Calculated properties

Calculations on a free-standing (100) film of 6 cation layers cut from polar orthorhombic (Pca21) Hf0.5Zr0.5O2 (polar axis c, Hf and Zr in alternate planes, at +3% biaxial strain, bare) with one-shot HSE06 on r2SCAN+rVV10 orbitals and geometries (remark: not checked against measurements; it may have no barrier to the lower form; only metastable; the k-mesh can miss a band edge) yield an electron affinity (EA) based on the bulk conduction band edge, on the face with positive polarisation charge of 2.62 eV.